Calculated properties

## barium nitride Ba3N2 (space group P-3m1)
r²SCAN+rVV10 results
layer exfoliation energy: 21.7 meV Å⁻²
layer exfoliation energy (ΔE_exf): 59 meV per atom
single-layer electronic density of states at the Fermi energy: 0.58 per eV per atom
monolayer work function: 2.21 eV
single-layer total magnetization: 0.06 μB per formula unit

## Zr2WO4(PO4)2 (space group Pbcn), Al on Zr's site, in the growth that favours it most
r²SCAN with HSE06 band edges results
remark: further charges may be stable
formation energy in the 0 charge state with the Fermi level at the valence band maximum: 2.02 eV
formation energy in the -1 charge state with the Fermi level at the valence band maximum: 3.83 eV

## Sr2NF (space group Fd-3m), Sr vacancy
r²SCAN with HSE06 band edges results
(3+/4+) level relative to the valence band maximum: 0.60 eV
(3+/4+) level's depth below the conduction band minimum: 1.85 eV
(2+/3+) level relative to the valence band maximum: 0.83 eV
(2+/3+) level's depth below the conduction band minimum: 1.62 eV
(+/2+) level relative to the valence band maximum: 0.88 eV
(+/2+) level's depth below the conduction band minimum: 1.57 eV

## thallium bismuth telluride TlBiTe2 (space group R-3m), vacant tellurium site, in the growth that favours it most
r²SCAN+rVV10 with HSE06 band edges results
remark: further charges may be stable
midgap formation energy: 1.17 eV

## cordierite (Mg2Al4Si5O18), (111) face, a half layer of O termination above MgO, from the bulk band edges
DFT-r2SCAN results
electron affinity: 2.40 eV

## cubic Laves phase ZrNi2, neutral vacant nickel site, Ni-rich
DFT-r2SCAN results
unrelaxed E_form: 2.60 eV
Δμ_tot: 0.0 μB

## NbMnGe (space group P-62m), (0001) surface, ending in Nb3Ge over Mn3Ge2 and, on the other side, ending in Mn3Ge2 over Nb3Ge
DFT-r2SCAN results
average surface energy: 2.21 J/m²
tensile surface stress averaged over both faces and all in-plane directions: 1.4 N/m

## calcium tantalum oxide Ca2Ta2O7 (space group C2/m), lanthanum at the calcium position, in the growth that favours it most
r²SCAN with HSE06 band edges results
midgap formation energy: -0.82 eV

## Bi2Si2O7 (space group C2/m), fluorine at the oxygen position, site 8j at 0.25 0.15 0.25
r²SCAN with HSE06 band edges results
remark: further charges may be stable
(0/+) level relative to the valence band maximum: 2.55 eV
(0/+) level's depth below the conduction band minimum: 0.94 eV

## AlN, Ga migration by the interstitial mechanism, wurtzite, charge +3
RPA+ on r²SCAN's orbitals results
remark: this method missed its lab check
E_mig (within the (0 0 1) plane): 1.55 eV

## Te2O5 (space group P21), vacant oxygen site, site 2a at 0.17 0.58 0.79
r²SCAN with HSE06 band edges results
remark: further charges may be stable
unpaired electron count at charge +2: 0.00
unpaired electron count at charge 0: 0.00
unpaired electron count at charge -1: 1
unpaired electron count at charge -2: 0.00

## monoclinic HfO2 (space group P21/c), F on O's site next to Sc on Hf's site
DFT-HSE06 results
(0/+) level relative to the valence band maximum: 0.22 eV
(0/+) level's depth below the conduction band minimum: 5.47 eV
(−/0) level relative to the valence band maximum: 5.67 eV
(−/0) level's depth below the conduction band minimum: 0.02 eV

## V3Si0.5Sn0.5 (space group Pm-3n), configurationally random alloy
DFT-r2SCAN results
mixing energy: 19.5 meV per atom
mixing enthalpy interaction parameter: 0.313 eV per shared site
net spin moment ms: 0.00 Bohr magnetons per atom
ρ: 6.69 g/cm^3
relative volume deviation from Vegard's law: -1.7 %

## Cu5As2 (space group Ibam), (110) surface, ending in half a plane of Cu over As and Cu
DFT-r2SCAN results
E_vac − EF: 5.05 eV

## tantalum gallium carbide Ta10Ga6C (space group P-31m), (0001) face, 2 Ta termination above Ta3Ga3 and, on the other side, Ta3Ga3 termination above Ta2C
DFT-r2SCAN results
average surface energy: 2.46 J/m²
tensile surface stress averaged over both faces and all in-plane directions: 3.1 N/m

## 2H-WS2 (space group P63/mmc), interstitial W
r²SCAN+rVV10 with HSE06 band edges results
remark: further charges may be stable
(+/2+) level relative to the valence band maximum: 0.82 eV
(+/2+) level's depth below the conduction band minimum: 0.84 eV
(0/+) level relative to the valence band maximum: 1.06 eV
(0/+) level's depth below the conduction band minimum: 0.59 eV

## zirconium ruthenium antimonide Zr2Ru3Sb2 (space group R3m), (10-11) face, a half layer of Sb termination above Zr, from the bulk band edges
DFT-r2SCAN results
VBM depth below vacuum: 3.61 eV

## MgGa2SiAs4 (space group I-42m), vacant arsenic site
DFT-HSE06 results
remark: further charges may be stable
(+/3+) level relative to the valence band maximum: 0.02 eV
(+/3+) level's depth below the conduction band minimum: 1.53 eV
(−/+) level relative to the valence band maximum: 1.01 eV
(−/+) level's depth below the conduction band minimum: 0.54 eV

## stannite Cu2ZnSiS4, copper-on-zinc antisite
r²SCAN with HSE06 band edges results
unpaired electron count at charge 0: 1
unpaired electron count at charge -1: 0.00

## calcium indium fluoride CaInF5 (space group C2/c), indium-on-calcium antisite, in the growth that favours it most
r²SCAN with HSE06 band edges results
midgap formation energy: -1.30 eV

## LiNbO3-type MgTiO3 (space group R3c), Mg on Ti's site
r²SCAN with HSE06 band edges results
unpaired electron count at charge +1: 1
unpaired electron count at charge 0: 0.00
unpaired electron count at charge -1: 1
unpaired electron count at charge -2: 0.00

## AlAs, O migration by the interstitial mechanism, zinc-blende, charge -2
CCSD(T) embedded in RPA+ results
E_mig for diffusion in three dimensions: 2.43 eV

## Ag4CdSi2S7 (space group Cc), indium at the cadmium position
r²SCAN with HSE06 band edges results
unpaired electron count at charge +1: 0.00
unpaired electron count at charge 0: 1
unpaired electron count at charge -1: 0.00

## AlxSc1−xB2 (x = 0.75) (space group P6/mmm), configurationally random alloy
DFT-r2SCAN results
mixing energy: 2.6 meV per atom
mixing enthalpy interaction parameter: 0.042 eV per shared site
ρ: 3.33 g/cm^3
relative volume deviation from Vegard's law: 0.0 %

## Cu2MgSiSeS3 (space group Pmn21), configurationally random alloy
DFT-HSE06 results
separation between the VBM and the conduction-band edge close to wave vector (0, 0, 0.39): 3.06 eV

## platinum gallium phosphide Pt5GaP (space group P4/mmm), (100) face, a half layer of Pt2Ga termination above Pt3P
DFT-r2SCAN results
tensile surface stress τ averaged over in-plane directions: 1.2 N/m

## Cu2Cd0.625Zn0.375GeS4 (space group Pmn21), configurationally random alloy
DFT-r2SCAN results
E_f: -0.53 eV per atom

## orthorhombic Ca3AsN (100), Ca termination above CaAsN, from the bulk band edges
DFT-HSE06 results
VBM depth below vacuum: 2.10 eV

## Li3Sr2NbN4 (space group Pnnm), (001) surface, ending in 2 Li (out of Li2SrN2) over SrN2 (out of Li2SrN2) and Li2Sr2Nb2N4
DFT-r2SCAN results
surface relaxation Δz of the outer Li atoms (relative to the slab center, outward positive): -0.12 Å

## zirconium molybdenum oxide ZrMoO5 (space group C2/c), (001) face, a half layer of Zr termination above O, from the bulk band edges
DFT-r2SCAN results
electron affinity: 5.56 eV

## diamond-cubic Ge, indium–hydrogen defect pair (In_Ge–H_i)
DFT-HSE06 results
remark: shallow levels aren't counted
most favorable charge state for all EF from VBM to CBM: 0 e

## Tb2SiCl2 (space group P-3m1), sulfur at the chlorine position, in the growth that favours it most
r²SCAN+rVV10 with HSE06 band edges results
formation energy in the 0 charge state with the Fermi level at the valence band maximum: 1.90 eV
formation energy in the -1 charge state with the Fermi level at the valence band maximum: 1.93 eV